Relaxed structures from a DFT study of atomic C adsorbed on Ir(211) precovered with 9.1 CO per nm²

They can include metastable forms and reference structures, such as a clean host or a free molecule. Learned potentials proposed many of the starting structures, and made any amorphous part.

A slab (C10Ir72O10), relaxed in rev-vdW-DF2 with the first 36 atoms held:
92
Lattice="10.5678 0 0 -2.1136 10.3543 0 0 0 25" pbc="T T F"
Ir 9.511 0.863 6
Ir 7.397 2.589 6
Ir 5.284 4.314 6
Ir 3.17 6.04 6
Ir 1.057 7.766 6
Ir -1.057 9.492 6
Ir 3.523 0 6.788
Ir 1.409 1.726 6.788
Ir -0.705 3.451 6.788
Ir 7.75 5.177 6.788
Ir 5.636 6.903 6.788
Ir 3.523 8.629 6.788
Ir 5.988 0.863 7.575
Ir 3.875 2.589 7.575
Ir 1.761 4.314 7.575
Ir -0.352 6.04 7.575
Ir 8.102 7.766 7.575
Ir 5.988 9.492 7.575
Ir 0 0 8.363
Ir 8.454 1.726 8.363
Ir 6.341 3.451 8.363
Ir 4.227 5.177 8.363
Ir 2.114 6.903 8.363
Ir 0 8.629 8.363
Ir 2.466 0.863 9.151
Ir 0.352 2.589 9.151
Ir 8.806 4.314 9.151
Ir 6.693 6.04 9.151
Ir 4.579 7.766 9.151
Ir 2.466 9.492 9.151
Ir 7.045 0 9.938
Ir 4.932 1.726 9.938
Ir 2.818 3.451 9.938
Ir 0.705 5.177 9.938
Ir -1.409 6.903 9.938
Ir 7.045 8.629 9.938
Ir 9.497 0.846 10.707
Ir 7.388 2.584 10.709
Ir 5.282 4.304 10.709
Ir 3.156 6.023 10.707
Ir 1.047 7.763 10.71
Ir -1.057 9.481 10.71
Ir 1.403 1.717 11.477
Ir 9.856 3.446 11.479
Ir 7.738 5.162 11.51
Ir 5.633 6.895 11.479
Ir 3.515 8.62 11.477
Ir 1.398 10.34 11.524
Ir 5.977 0.858 12.297
Ir 3.873 2.576 12.297
Ir 1.766 4.32 12.294
Ir -0.365 6.039 12.299
Ir 8.103 7.753 12.299
Ir 5.993 9.497 12.294
Ir 10.558 0.01 13.079
Ir 8.469 1.72 13.065
Ir 6.329 3.437 13.058
Ir 4.219 5.19 13.065
Ir 2.126 6.895 13.079
Ir -0.009 8.618 13.05
Ir 0.34 2.576 13.762
Ir 4.569 7.751 13.761
Ir 2.399 0.829 13.985
Ir 8.777 4.241 13.974
Ir 6.626 5.995 13.975
Ir 2.446 9.419 13.985
Ir 7.081 0.031 14.586
Ir 4.933 1.726 14.604
Ir 2.839 3.49 14.586
Ir 0.695 5.153 14.598
Ir -1.366 6.956 14.601
Ir 7.02 8.611 14.599
C 1.876 0.541 15.738
C 8.502 3.732 15.732
C 6.169 5.609 15.726
C 2.268 8.846 15.737
C 7.44 0.406 16.377
C 3.125 3.881 16.387
C -1.006 7.412 16.369
C 4.934 1.71 16.468
C 0.613 5.105 16.462
C 6.963 8.502 16.461
O 1.559 0.388 16.838
O 8.349 3.447 16.84
O 5.908 5.391 16.829
O 2.177 8.502 16.835
O -0.74 7.747 17.443
O 7.704 0.672 17.47
O 3.325 4.168 17.487
O 4.91 1.669 17.622
O 0.532 5.044 17.612
O 6.901 8.396 17.61

A slab (C10Ir72O10), relaxed in rev-vdW-DF2 with the first 36 atoms held:
92
Lattice="10.5678 0 0 -2.1136 10.3543 0 0 0 25" pbc="T T F"
Ir 9.511 0.863 6
Ir 7.397 2.589 6
Ir 5.284 4.314 6
Ir 3.17 6.04 6
Ir 1.057 7.766 6
Ir -1.057 9.492 6
Ir 3.523 0 6.788
Ir 1.409 1.726 6.788
Ir -0.705 3.451 6.788
Ir 7.75 5.177 6.788
Ir 5.636 6.903 6.788
Ir 3.523 8.629 6.788
Ir 5.988 0.863 7.575
Ir 3.875 2.589 7.575
Ir 1.761 4.314 7.575
Ir -0.352 6.04 7.575
Ir 8.102 7.766 7.575
Ir 5.988 9.492 7.575
Ir 0 0 8.363
Ir 8.454 1.726 8.363
Ir 6.341 3.451 8.363
Ir 4.227 5.177 8.363
Ir 2.114 6.903 8.363
Ir 0 8.629 8.363
Ir 2.466 0.863 9.151
Ir 0.352 2.589 9.151
Ir 8.806 4.314 9.151
Ir 6.693 6.04 9.151
Ir 4.579 7.766 9.151
Ir 2.466 9.492 9.151
Ir 7.045 0 9.938
Ir 4.932 1.726 9.938
Ir 2.818 3.451 9.938
Ir 0.705 5.177 9.938
Ir -1.409 6.903 9.938
Ir 7.045 8.629 9.938
Ir 9.497 0.846 10.707
Ir 7.388 2.584 10.709
Ir 5.282 4.304 10.709
Ir 3.157 6.023 10.707
Ir 1.047 7.763 10.71
Ir -1.057 9.481 10.71
Ir 1.402 1.717 11.477
Ir 9.856 3.446 11.479
Ir 7.738 5.163 11.51
Ir 5.633 6.895 11.479
Ir 3.515 8.62 11.478
Ir 1.398 10.341 11.524
Ir 5.976 0.859 12.298
Ir 3.873 2.576 12.297
Ir 1.766 4.32 12.294
Ir -0.365 6.038 12.299
Ir 8.103 7.753 12.299
Ir 5.993 9.497 12.294
Ir 10.558 0.011 13.079
Ir 8.469 1.72 13.065
Ir 6.329 3.438 13.058
Ir 4.219 5.191 13.065
Ir 2.125 6.895 13.079
Ir -0.008 8.618 13.05
Ir 0.34 2.575 13.761
Ir 4.569 7.752 13.762
Ir 2.398 0.83 13.985
Ir 8.776 4.24 13.975
Ir 6.627 5.997 13.975
Ir 2.446 9.419 13.985
Ir 7.078 0.027 14.586
Ir 4.932 1.728 14.605
Ir 2.842 3.494 14.586
Ir 0.692 5.149 14.599
Ir -1.365 6.956 14.601
Ir 7.024 8.615 14.598
C 1.874 0.54 15.738
C 8.488 3.712 15.725
C 6.185 5.626 15.733
C 2.269 8.849 15.738
C 7.4 0.383 16.388
C 3.136 3.924 16.376
C -0.988 7.4 16.369
C 4.915 1.728 16.468
C 0.594 5.069 16.461
C 6.996 8.525 16.462
O 1.556 0.383 16.836
O 8.326 3.411 16.827
O 5.937 5.42 16.841
O 2.182 8.507 16.838
O -0.712 7.728 17.442
O 7.639 0.635 17.49
O 3.344 4.238 17.468
O 4.879 1.699 17.622
O 0.5 4.986 17.609
O 6.954 8.435 17.612

A slab (C10Ir72O10), relaxed in rev-vdW-DF2 with the first 36 atoms held:
92
Lattice="10.5678 0 0 -2.1136 10.3543 0 0 0 25" pbc="T T F"
Ir 9.511 0.863 6
Ir 7.397 2.589 6
Ir 5.284 4.314 6
Ir 3.17 6.04 6
Ir 1.057 7.766 6
Ir -1.057 9.492 6
Ir 3.523 0 6.788
Ir 1.409 1.726 6.788
Ir -0.705 3.451 6.788
Ir 7.75 5.177 6.788
Ir 5.636 6.903 6.788
Ir 3.523 8.629 6.788
Ir 5.988 0.863 7.575
Ir 3.875 2.589 7.575
Ir 1.761 4.314 7.575
Ir -0.352 6.04 7.575
Ir 8.102 7.766 7.575
Ir 5.988 9.492 7.575
Ir 0 0 8.363
Ir 8.454 1.726 8.363
Ir 6.341 3.451 8.363
Ir 4.227 5.177 8.363
Ir 2.114 6.903 8.363
Ir 0 8.629 8.363
Ir 2.466 0.863 9.151
Ir 0.352 2.589 9.151
Ir 8.806 4.314 9.151
Ir 6.693 6.04 9.151
Ir 4.579 7.766 9.151
Ir 2.466 9.492 9.151
Ir 7.045 0 9.938
Ir 4.932 1.726 9.938
Ir 2.818 3.451 9.938
Ir 0.705 5.177 9.938
Ir -1.409 6.903 9.938
Ir 7.045 8.629 9.938
Ir 9.497 0.846 10.707
Ir 7.388 2.584 10.71
Ir 5.282 4.304 10.709
Ir 3.157 6.024 10.707
Ir 1.047 7.763 10.71
Ir -1.057 9.481 10.711
Ir 1.402 1.716 11.477
Ir 9.856 3.446 11.478
Ir 7.737 5.163 11.51
Ir 5.632 6.894 11.48
Ir 3.515 8.621 11.478
Ir 1.397 10.341 11.524
Ir 5.975 0.859 12.298
Ir 3.872 2.576 12.297
Ir 1.765 4.321 12.293
Ir -0.365 6.038 12.299
Ir 8.104 7.752 12.299
Ir 5.993 9.497 12.295
Ir -0.008 8.617 13.05
Ir 10.558 0.011 13.079
Ir 8.469 1.719 13.066
Ir 6.328 3.438 13.057
Ir 4.219 5.192 13.064
Ir 2.124 6.895 13.08
Ir 0.34 2.575 13.761
Ir 4.569 7.752 13.762
Ir 2.398 0.83 13.984
Ir 8.773 4.238 13.975
Ir 6.627 5.998 13.974
Ir 2.445 9.42 13.986
Ir 7.074 0.022 14.586
Ir 4.932 1.73 14.604
Ir 2.845 3.497 14.586
Ir 0.687 5.143 14.602
Ir -1.365 6.956 14.601
Ir 7.027 8.619 14.597
C 1.876 0.541 15.737
C 8.466 3.684 15.714
C 6.202 5.643 15.74
C 2.272 8.857 15.742
C 7.349 0.344 16.402
C 3.141 3.979 16.362
C -0.963 7.386 16.367
C 4.905 1.769 16.467
C 0.564 5.021 16.46
C 7.036 8.55 16.462
O 1.558 0.382 16.836
O 8.289 3.359 16.807
O 2.193 8.522 16.844
O 5.969 5.447 16.853
O 3.352 4.329 17.443
O -0.672 7.706 17.439
O 7.554 0.569 17.517
O 4.868 1.77 17.622
O 0.451 4.906 17.603
O 7.02 8.477 17.614

A slab (C10Ir72O10), relaxed in rev-vdW-DF2 with the first 36 atoms held:
92
Lattice="10.5678 0 0 -2.1136 10.3543 0 0 0 25" pbc="T T F"
Ir 9.511 0.863 6
Ir 7.397 2.589 6
Ir 5.284 4.314 6
Ir 3.17 6.04 6
Ir 1.057 7.766 6
Ir -1.057 9.492 6
Ir 3.523 0 6.788
Ir 1.409 1.726 6.788
Ir -0.705 3.451 6.788
Ir 7.75 5.177 6.788
Ir 5.636 6.903 6.788
Ir 3.523 8.629 6.788
Ir 5.988 0.863 7.575
Ir 3.875 2.589 7.575
Ir 1.761 4.314 7.575
Ir -0.352 6.04 7.575
Ir 8.102 7.766 7.575
Ir 5.988 9.492 7.575
Ir 0 0 8.363
Ir 8.454 1.726 8.363
Ir 6.341 3.451 8.363
Ir 4.227 5.177 8.363
Ir 2.114 6.903 8.363
Ir 0 8.629 8.363
Ir 2.466 0.863 9.151
Ir 0.352 2.589 9.151
Ir 8.806 4.314 9.151
Ir 6.693 6.04 9.151
Ir 4.579 7.766 9.151
Ir 2.466 9.492 9.151
Ir 7.045 0 9.938
Ir 4.932 1.726 9.938
Ir 2.818 3.451 9.938
Ir 0.705 5.177 9.938
Ir -1.409 6.903 9.938
Ir 7.045 8.629 9.938
Ir 9.511 0.852 10.711
Ir 7.383 2.571 10.707
Ir 5.274 4.31 10.71
Ir 3.168 6.03 10.709
Ir 1.043 7.749 10.707
Ir -1.066 9.489 10.71
Ir 1.397 1.712 11.524
Ir 9.856 3.442 11.477
Ir 7.743 5.172 11.478
Ir 5.624 6.889 11.51
Ir 3.519 8.62 11.48
Ir 1.402 10.347 11.478
Ir 5.993 0.868 12.295
Ir 3.862 2.585 12.298
Ir 1.758 4.302 12.296
Ir -0.348 6.046 12.293
Ir 8.09 7.763 12.299
Ir 5.99 9.478 12.299
Ir 8.445 1.737 13.078
Ir 6.355 3.445 13.065
Ir 4.215 5.164 13.058
Ir 2.106 6.918 13.064
Ir 0.011 8.621 13.079
Ir 8.446 10.343 13.05
Ir 8.795 4.3 13.761
Ir 2.457 9.477 13.762
Ir 2.445 0.791 13.986
Ir 0.284 2.555 13.984
Ir 6.659 5.964 13.976
Ir 4.514 7.726 13.975
Ir 4.96 1.747 14.586
Ir 2.817 3.454 14.604
Ir 0.732 5.224 14.586
Ir 9.141 6.868 14.601
Ir 7.089 8.681 14.601
Ir 4.916 10.348 14.596
C 2.269 0.223 15.74
C -0.242 2.262 15.735
C 6.353 5.41 15.714
C 4.095 7.378 15.743
C 5.227 2.074 16.403
C 1.039 5.71 16.36
C 7.491 9.101 16.369
C 2.772 3.478 16.467
C 9.025 6.741 16.459
C 4.933 10.293 16.461
O 10.005 2.098 16.832
O 6.177 5.086 16.808
O 0.073 10.24 16.841
O 3.867 7.189 16.858
O 1.256 6.061 17.438
O 7.78 9.415 17.443
O 5.427 2.302 17.517
O 2.719 3.464 17.621
O 8.916 6.624 17.603
O 4.924 10.232 17.614

A slab (C11Ir72O10), relaxed in rev-vdW-DF2 with the first 36 atoms held:
93
Lattice="10.5678 0 0 -2.1136 10.3543 0 0 0 25" pbc="T T F"
Ir 9.511 0.863 6
Ir 7.397 2.589 6
Ir 5.284 4.314 6
Ir 3.17 6.04 6
Ir 1.057 7.766 6
Ir -1.057 9.492 6
Ir 3.523 0 6.788
Ir 1.409 1.726 6.788
Ir -0.705 3.451 6.788
Ir 7.75 5.177 6.788
Ir 5.636 6.903 6.788
Ir 3.523 8.629 6.788
Ir 5.988 0.863 7.575
Ir 3.875 2.589 7.575
Ir 1.761 4.314 7.575
Ir -0.352 6.04 7.575
Ir 8.102 7.766 7.575
Ir 5.988 9.492 7.575
Ir 0 0 8.363
Ir 8.454 1.726 8.363
Ir 6.341 3.451 8.363
Ir 4.227 5.177 8.363
Ir 2.114 6.903 8.363
Ir 0 8.629 8.363
Ir 2.466 0.863 9.151
Ir 0.352 2.589 9.151
Ir 8.806 4.314 9.151
Ir 6.693 6.04 9.151
Ir 4.579 7.766 9.151
Ir 2.466 9.492 9.151
Ir 7.045 0 9.938
Ir 4.932 1.726 9.938
Ir 2.818 3.451 9.938
Ir 0.705 5.177 9.938
Ir -1.409 6.903 9.938
Ir 7.045 8.629 9.938
Ir 9.497 0.864 10.705
Ir 7.396 2.578 10.703
Ir 5.277 4.295 10.702
Ir 3.157 6.034 10.699
Ir 1.06 7.763 10.672
Ir -1.072 9.471 10.698
Ir 1.395 1.711 11.477
Ir 9.856 3.436 11.523
Ir 7.749 5.172 11.484
Ir 5.625 6.892 11.479
Ir 3.513 8.614 11.514
Ir 1.404 10.342 11.481
Ir 5.988 0.852 12.294
Ir 3.88 2.604 12.289
Ir 1.769 4.283 12.285
Ir -0.376 6.002 12.299
Ir 8.074 7.776 12.286
Ir 5.981 9.493 12.301
Ir 8.446 1.717 13.048
Ir 6.323 3.462 13.069
Ir 4.239 5.18 13.062
Ir 2.182 6.907 13.093
Ir -0.012 8.705 13.108
Ir -2.098 10.345 13.058
Ir 2.464 0.874 13.772
Ir 6.673 6.009 13.759
Ir 0.326 2.498 13.98
Ir 8.682 4.199 14.036
C 0.393 6.97 14.017
Ir 4.586 7.711 13.996
Ir 2.441 9.488 14.019
Ir 7.086 0.049 14.602
Ir 4.902 1.718 14.608
Ir 2.869 3.51 14.59
Ir 7.088 8.665 14.591
Ir 0.711 5.103 14.723
Ir 9.045 6.864 14.726
C 0.149 1.983 15.749
C 8.13 3.789 15.742
C 1.899 9.029 15.725
C 4.437 7.345 15.803
C 3.443 4.014 16.289
C 7.254 0.387 16.426
C 7.38 9.032 16.397
C 4.707 1.583 16.457
C 0.797 5.032 16.577
C 8.921 6.707 16.572
O 7.785 3.561 16.821
O 1.543 8.732 16.784
O 0.043 1.697 16.863
O 4.36 7.18 16.943
O 3.838 4.381 17.311
O 7.617 9.266 17.503
O 7.389 0.619 17.55
O 4.543 1.455 17.593
O 0.841 5.002 17.731
O 8.845 6.573 17.716

A slab (C11Ir72O10), relaxed in rev-vdW-DF2 with the first 36 atoms held:
93
Lattice="10.5678 0 0 -2.1136 10.3543 0 0 0 25" pbc="T T F"
Ir 9.511 0.863 6
Ir 7.397 2.589 6
Ir 5.284 4.314 6
Ir 3.17 6.04 6
Ir 1.057 7.766 6
Ir -1.057 9.492 6
Ir 3.523 0 6.788
Ir 1.409 1.726 6.788
Ir -0.705 3.451 6.788
Ir 7.75 5.177 6.788
Ir 5.636 6.903 6.788
Ir 3.523 8.629 6.788
Ir 5.988 0.863 7.575
Ir 3.875 2.589 7.575
Ir 1.761 4.314 7.575
Ir -0.352 6.04 7.575
Ir 8.102 7.766 7.575
Ir 5.988 9.492 7.575
Ir 0 0 8.363
Ir 8.454 1.726 8.363
Ir 6.341 3.451 8.363
Ir 4.227 5.177 8.363
Ir 2.114 6.903 8.363
Ir 0 8.629 8.363
Ir 2.466 0.863 9.151
Ir 0.352 2.589 9.151
Ir 8.806 4.314 9.151
Ir 6.693 6.04 9.151
Ir 4.579 7.766 9.151
Ir 2.466 9.492 9.151
Ir 7.045 0 9.938
Ir 4.932 1.726 9.938
Ir 2.818 3.451 9.938
Ir 0.705 5.177 9.938
Ir -1.409 6.903 9.938
Ir 7.045 8.629 9.938
Ir 9.506 0.866 10.705
Ir 7.388 2.57 10.704
Ir 5.281 4.304 10.701
Ir 3.157 6.03 10.698
Ir 1.053 7.761 10.671
Ir -1.071 9.477 10.697
Ir 1.395 1.704 11.507
Ir 9.854 3.445 11.519
Ir 7.75 5.172 11.483
Ir 5.619 6.894 11.489
Ir 3.516 8.615 11.488
Ir 1.401 10.345 11.482
Ir 5.996 0.868 12.28
Ir 3.866 2.591 12.3
Ir 1.771 4.269 12.291
Ir -0.369 6.003 12.308
Ir 8.073 7.768 12.288
Ir 5.993 9.489 12.297
Ir 8.448 1.724 13.043
Ir 8.453 10.335 13.041
Ir 6.318 3.467 13.069
Ir 4.231 5.177 13.058
Ir 2.183 6.915 13.103
Ir 0.002 8.684 13.095
Ir 6.667 6.013 13.767
Ir 2.508 9.523 13.784
Ir 2.453 0.804 14.004
Ir 0.306 2.521 13.961
Ir 8.673 4.21 14.034
Ir 4.558 7.729 14.007
C 0.413 6.991 14.059
Ir 7.077 0.041 14.59
Ir 4.931 1.702 14.606
Ir 2.883 3.523 14.603
Ir 7.073 8.643 14.596
Ir 0.728 5.112 14.725
Ir 9.053 6.87 14.728
C 2.18 0.12 15.701
C -0.042 2.08 15.727
C 8.056 3.842 15.73
C 4.174 7.459 15.794
C 3.545 4.032 16.265
C 7.283 0.395 16.408
C 7.311 8.955 16.419
C 4.77 1.564 16.459
C 0.863 5.025 16.577
C 8.972 6.712 16.577
O -0.252 1.831 16.835
O 7.66 3.646 16.798
O -0.076 10.018 16.752
O 3.927 7.345 16.916
O 4.002 4.428 17.251
O 7.433 0.646 17.526
O 7.512 9.163 17.537
O 4.616 1.446 17.597
O 0.938 4.99 17.729
O 8.931 6.577 17.723

A slab (C11Ir72O10), relaxed in rev-vdW-DF2 with the first 36 atoms held:
93
Lattice="10.5678 0 0 -2.1136 10.3543 0 0 0 25" pbc="T T F"
Ir 9.511 0.863 6
Ir 7.397 2.589 6
Ir 5.284 4.314 6
Ir 3.17 6.04 6
Ir 1.057 7.766 6
Ir -1.057 9.492 6
Ir 3.523 0 6.788
Ir 1.409 1.726 6.788
Ir -0.705 3.451 6.788
Ir 7.75 5.177 6.788
Ir 5.636 6.903 6.788
Ir 3.523 8.629 6.788
Ir 5.988 0.863 7.575
Ir 3.875 2.589 7.575
Ir 1.761 4.314 7.575
Ir -0.352 6.04 7.575
Ir 8.102 7.766 7.575
Ir 5.988 9.492 7.575
Ir 0 0 8.363
Ir 8.454 1.726 8.363
Ir 6.341 3.451 8.363
Ir 4.227 5.177 8.363
Ir 2.114 6.903 8.363
Ir 0 8.629 8.363
Ir 2.466 0.863 9.151
Ir 0.352 2.589 9.151
Ir 8.806 4.314 9.151
Ir 6.693 6.04 9.151
Ir 4.579 7.766 9.151
Ir 2.466 9.492 9.151
Ir 7.045 0 9.938
Ir 4.932 1.726 9.938
Ir 2.818 3.451 9.938
Ir 0.705 5.177 9.938
Ir -1.409 6.903 9.938
Ir 7.045 8.629 9.938
Ir 9.507 0.856 10.705
Ir 7.391 2.571 10.693
Ir 5.275 4.302 10.695
Ir 3.156 6.031 10.699
Ir 1.055 7.763 10.679
Ir -1.068 9.478 10.703
Ir 1.393 1.71 11.517
Ir 9.865 3.437 11.48
Ir 7.748 5.172 11.463
Ir 5.614 6.898 11.47
Ir 3.513 8.615 11.515
Ir 1.397 10.335 11.51
Ir 5.988 0.855 12.287
Ir 3.87 2.585 12.298
Ir 1.774 4.272 12.295
Ir -0.359 6.011 12.278
Ir 8.073 7.781 12.284
Ir 5.99 9.485 12.303
Ir 8.442 10.347 13.048
Ir 8.439 1.734 13.068
Ir 6.346 3.466 13.065
Ir 4.235 5.164 13.071
Ir 2.186 6.902 13.092
Ir -0.016 8.687 13.107
Ir 6.675 5.983 13.742
Ir 8.73 4.264 13.763
Ir 2.445 0.845 13.981
Ir 0.266 2.552 13.989
C 0.382 6.976 14.024
Ir 4.591 7.694 14.002
Ir 2.475 9.493 13.997
Ir 7.074 0.013 14.602
Ir 5.029 1.836 14.602
Ir 2.83 3.474 14.603
Ir 7.096 8.653 14.597
Ir 0.722 5.137 14.742
Ir 9.001 6.786 14.734
C -0.359 2.258 15.709
C 4.47 7.037 15.73
C 2.149 8.956 15.737
C 2.064 0.478 15.755
C 5.736 2.58 16.152
C 7.432 9.022 16.394
C 7.048 0.059 16.466
C 3.039 3.465 16.459
C 8.631 6.385 16.507
C 0.832 5.275 16.59
O 9.816 2.103 16.784
O 4.415 6.62 16.806
O 1.963 8.597 16.819
O 1.832 0.278 16.868
O 6.234 3.126 17.042
O 7.683 9.261 17.497
O 7.005 0.076 17.621
O 3.156 3.457 17.609
O 8.372 6.099 17.595
O 0.887 5.426 17.733

A slab (C10Ir72O10), relaxed in rev-vdW-DF2 with the first 36 atoms held:
92
Lattice="10.5678 0 0 -2.1136 10.3543 0 0 0 25" pbc="T T F"
Ir 9.511 0.863 6
Ir 7.397 2.589 6
Ir 5.284 4.314 6
Ir 3.17 6.04 6
Ir 1.057 7.766 6
Ir -1.057 9.492 6
Ir 3.523 0 6.788
Ir 1.409 1.726 6.788
Ir -0.705 3.451 6.788
Ir 7.75 5.177 6.788
Ir 5.636 6.903 6.788
Ir 3.523 8.629 6.788
Ir 5.988 0.863 7.575
Ir 3.875 2.589 7.575
Ir 1.761 4.314 7.575
Ir -0.352 6.04 7.575
Ir 8.102 7.766 7.575
Ir 5.988 9.492 7.575
Ir 0 0 8.363
Ir 8.454 1.726 8.363
Ir 6.341 3.451 8.363
Ir 4.227 5.177 8.363
Ir 2.114 6.903 8.363
Ir 0 8.629 8.363
Ir 2.466 0.863 9.151
Ir 0.352 2.589 9.151
Ir 8.806 4.314 9.151
Ir 6.693 6.04 9.151
Ir 4.579 7.766 9.151
Ir 2.466 9.492 9.151
Ir 7.045 0 9.938
Ir 4.932 1.726 9.938
Ir 2.818 3.451 9.938
Ir 0.705 5.177 9.938
Ir -1.409 6.903 9.938
Ir 7.045 8.629 9.938
Ir 9.5 0.859 10.709
Ir 7.396 2.579 10.71
Ir 5.271 4.297 10.706
Ir 3.16 6.036 10.708
Ir 1.055 7.756 10.71
Ir -1.07 9.474 10.707
Ir 1.4 1.716 11.48
Ir 9.854 3.435 11.518
Ir 7.746 5.17 11.478
Ir 5.627 6.894 11.482
Ir 3.513 8.612 11.517
Ir 1.406 10.347 11.477
Ir 5.987 0.847 12.301
Ir 3.882 2.594 12.291
Ir 1.75 4.311 12.296
Ir -0.353 6.023 12.302
Ir 8.108 7.771 12.293
Ir 5.976 9.49 12.297
Ir 8.444 1.713 13.054
Ir 6.329 3.458 13.074
Ir 4.246 5.176 13.067
Ir 2.104 6.889 13.054
Ir -0.012 8.636 13.072
Ir -2.095 10.352 13.07
Ir 2.451 0.85 13.76
Ir 6.679 6.028 13.761
Ir 0.34 2.521 13.977
Ir 8.739 4.263 13.986
Ir 4.567 7.699 13.978
Ir 2.396 9.435 13.987
Ir 7.072 0.034 14.601
Ir 4.891 1.692 14.603
Ir 2.868 3.504 14.587
Ir 0.728 5.203 14.601
Ir 9.127 6.879 14.598
Ir 7.088 8.671 14.586
C 8.187 3.844 15.703
C 1.833 8.982 15.691
C 0.172 2.076 15.767
C 4.402 7.299 15.779
C 3.38 3.94 16.324
C 7.281 0.354 16.424
C 0.959 5.423 16.436
C 7.475 9.058 16.368
C 4.72 1.527 16.454
C 9.038 6.759 16.459
O 7.844 3.603 16.779
O 1.48 8.712 16.756
O 0.077 1.837 16.892
O 4.311 7.099 16.912
O 3.752 4.255 17.372
O 7.44 0.584 17.546
O 7.764 9.335 17.451
O 4.571 1.38 17.589
O 1.123 5.587 17.569
O 8.945 6.646 17.604
